Calculated properties

r²SCAN+rVV10 predicts that BiIn (P4/nmm) has a shear modulus of 17.0 GPa, a tensile modulus of 44.1 GPa, a Poisson's ratio (μ) of 0.30, a volumetric mass density of 8.82 g/cm^3, a bulk modulus −V(∂P/∂V) of 34.2 GPa and a universal anisotropy factor AU of 1.3. r²SCAN+rVV10 predicts that KCmSiSe4 (P21) has an effective mass of electrons along the crystallographic b axis of 8.2 m₀ and an effective electron mass at 19° to the [10−1] direction of 35 m₀. DFT (r2SCAN) gives Co3FeZr2 (P63/mmc) a minimum iron–cobalt bond distance d_min of 2.44 Å and a minimum zirconium–cobalt bond distance d_min of 2.79 Å. DFT (r2SCAN) gives Ga4In3Pd4 (Immm) a hyperbolic window width of 0.00 eV and an average imaginary part of the interband relative permittivity (800–2500 nm) of 44. DFT (r2SCAN) gives USc3Li3Se8 (R-3m) a ⟨V_Bader⟩(Li) of 4.1 Å3, a ⟨V_Bader⟩(Sc) of 10.8 Å3, a ⟨V_Bader⟩(U) of 19.9 Å3 and a ⟨V_Bader⟩(Se) of 34.7 Å3. DFT (r2SCAN) predicts that Al3ZnSc12 (P4/mmm) has a ρλ figure of merit along the worst transport axis of 31.6 ×10⁻¹⁶ Ω m² and a charge-current spin polarization Pj of 1 %. DFT (r2SCAN) gives AlLi3SiO5 (Pna21) a ΔE(VB1–VB2) of 0.00 eV. r²SCAN+U+rVV10 gives alpha-MoCl3 (C2/m) a hole density-of-states effective mass of 3.2 m₀, an effective density of states at the valence band edge at 300 K of 1.5e+20 cm⁻³ and an energy separation to the next valence band of the same spin of 0.20 eV. DFT (r2SCAN) predicts that Co3Si (Pm-3m) has a net magnetization of 1.1 μB/atom. DFT (r2SCAN) predicts that SnZnCe (P63/mmc) (remark: metallic, and in good metals electrons carry most of the heat) has a bulk-to-shear modulus ratio of 1.36, a longitudinal wave speed cL of 4.18 km s⁻¹, a transverse speed of sound of 2.54 km s⁻¹, a Debye velocity of 2.81 km s⁻¹, a characteristic Debye temperature Θ of 284 K and a κ_min of 0.59 W/mK. DFT (r2SCAN) predicts that Hf2Al (I4/mcm) has a real part of the dielectric constant at a wavelength of 633 nm of 4.8 and an imaginary dielectric function ε2(633 nm) of 14. DFT (r2SCAN) predicts that PdRb4Si2O7 (P-1) has a 4p-projected electron count per Rb site in the occupied bands of 6.0, an occupied Rb 4p band center relative to the valence band maximum of -10.01 eV, a 4d-projected electron count per Pd site in the occupied bands of 8.6, an occupied Pd 4d band center relative to the valence band maximum of -1.61 eV, a 3p-projected electron count per Si site in the occupied bands of 0.9 and an occupied Si 3p band center relative to the valence band maximum of -4.56 eV.